DFT results

isolated system of one neutral scandium atom and one neutral bismuth atom, state: lowest found, energy reference: free atoms; scalar-relativistic LDA (remark: not checked against measurements); two-body interaction energy at 0.3 Å separation 9814.8 eV; two-body interaction energy at 0.35 Å separation 6586.9 eV; two-body interaction energy at 0.4 Å separation 4529.1 eV; two-body interaction energy at 0.45 Å separation 3210.2 eV; two-body interaction energy at 0.5 Å separation 2345.3 eV; two-body interaction energy at 0.6 Å separation 1320.6 eV
isolated system of one neutral magnesium atom and one neutral yttrium atom, state: lowest found, energy reference: free atoms; scalar-relativistic LDA (remark: not checked against measurements); two-body interaction energy at 3 Å separation -0.453 eV
isolated system of one neutral neon atom and one neutral chromium atom, state: lowest found, energy reference: free atoms; scalar-relativistic CCSD(T) (remark: not checked against measurements); two-body interaction energy at 0.4 Å separation 1013.8 eV; two-body interaction energy at 0.45 Å separation 712.8 eV; two-body interaction energy at 0.5 Å separation 509.6 eV; two-body interaction energy at 0.6 Å separation 277.4 eV; two-body interaction energy at 0.7 Å separation 164.8 eV; two-body interaction energy at 0.8 Å separation 105.8 eV
an isolated pair of neutral N and Os atoms, lowest electronic state found, relative to the separate atoms; scalar-relativistic PBE0 (remark: not checked against measurements; lacks spin-orbit coupling, which matters here); two-body interaction energy at 1.4 Å separation -3.477 eV; two-body interaction energy at 1.5 Å separation -5.124 eV
an isolated pair of neutral La and Hf atoms, lowest electronic state found, relative to the separate atoms; scalar-relativistic Hartree-Fock (remark: not checked against measurements); two-body interaction energy at 0.4 Å separation 8580.2 eV; two-body interaction energy at 0.45 Å separation 5913.6 eV; two-body interaction energy at 0.5 Å separation 4219.5 eV; two-body interaction energy at 0.6 Å separation 2303.5 eV; two-body interaction energy at 0.7 Å separation 1317.6 eV; two-body interaction energy at 0.8 Å separation 786.5 eV
isolated system of one neutral copper atom and one neutral iridium atom, state: lowest found, energy reference: free atoms; scalar-relativistic r2SCAN (remark: not checked against measurements; lacks spin-orbit coupling, which matters here); two-body interaction energy at 1.6 Å separation 6.824 eV; two-body interaction energy at 1.8 Å separation 0.497 eV; two-body interaction energy at 2 Å separation -1.864 eV; two-body interaction energy at 2.2 Å separation -2.517 eV
homonuclear pair of neutral rubidium atoms in isolation, state: lowest found, energy reference: free atoms; scalar-relativistic MP2 (remark: not checked against measurements); two-body interaction energy at 2.2 Å separation 4.278 eV; two-body interaction energy at 2.4 Å separation 2.306 eV; two-body interaction energy at 2.6 Å separation 1.245 eV; two-body interaction energy at 2.8 Å separation 0.648 eV; two-body interaction energy at 3 Å separation 0.283 eV; two-body interaction energy at 3.25 Å separation -0.006 eV
isolated system of one neutral silicon atom and one neutral potassium atom, state: lowest found, energy reference: free atoms; scalar-relativistic LDA (remark: not checked against measurements); two-body interaction energy at 1 Å separation 79.99 eV; two-body interaction energy at 1.1 Å separation 52.43 eV; two-body interaction energy at 1.2 Å separation 34.30 eV; two-body interaction energy at 1.3 Å separation 22.60 eV; two-body interaction energy at 1.4 Å separation 15.06 eV; two-body interaction energy at 1.5 Å separation 10.15 eV
isolated system of one neutral nickel atom and one neutral krypton atom, state: lowest found, energy reference: free atoms; scalar-relativistic ωB97M-V (remark: not checked against measurements); two-body interaction energy at 1.2 Å separation 41.36 eV; two-body interaction energy at 1.3 Å separation 26.27 eV; two-body interaction energy at 1.4 Å separation 16.63 eV; two-body interaction energy at 1.5 Å separation 10.46 eV; two-body interaction energy at 1.6 Å separation 6.558 eV; two-body interaction energy at 1.8 Å separation 2.659 eV
an isolated pair of neutral V and Br atoms, lowest electronic state found, relative to the separate atoms; scalar-relativistic LDA (remark: not checked against measurements); two-body interaction energy at 1.2 Å separation 45.88 eV; two-body interaction energy at 1.3 Å separation 28.36 eV; two-body interaction energy at 1.4 Å separation 16.91 eV; two-body interaction energy at 1.5 Å separation 9.323 eV; two-body interaction energy at 1.6 Å separation 4.289 eV; two-body interaction energy at 1.8 Å separation -1.351 eV
an isolated pair of neutral Al and In atoms, lowest electronic state found, relative to the separate atoms; scalar-relativistic Hartree-Fock (remark: not checked against measurements); two-body interaction energy at 1.1 Å separation 70.36 eV; two-body interaction energy at 1.2 Å separation 46.72 eV; two-body interaction energy at 1.3 Å separation 31.87 eV; two-body interaction energy at 1.4 Å separation 22.16 eV; two-body interaction energy at 1.5 Å separation 15.55 eV; two-body interaction energy at 1.6 Å separation 10.90 eV
isolated system of one neutral sodium atom and one neutral calcium atom, state: lowest found, energy reference: free atoms; scalar-relativistic ωB97M-V (remark: not checked against measurements); two-body interaction energy at 0.9 Å separation 88.06 eV; two-body interaction energy at 1 Å separation 62.69 eV; two-body interaction energy at 1.1 Å separation 44.41 eV; two-body interaction energy at 1.2 Å separation 31.18 eV; two-body interaction energy at 1.3 Å separation 21.96 eV; two-body interaction energy at 1.4 Å separation 15.62 eV